Computed values

cyclo[CCCH₂CHCCCHCH](ads) on IrAl(110), Al/Ir-terminated was studied in rev-vdW-DF2, where its net Bader charge on the adsorbate equals -1.82 e, its work function change on adsorption (one adsorbate per 1.02 nm²) equals -0.93 eV and its highest harmonic wavenumber of the adsorbate equals 3083 cm-1.